Simulation summary

monoclinic ordered In₀.₅Ga₀.₅P₀.₅As₀.₅ (P2), neutral In-on-As antisite (site 2 of 2), vs. pure elements, 24 atoms/cell by MS1 (remark: doubtful: it includes the strain energy of another functional's geometry) => energy of formation 2.22 eV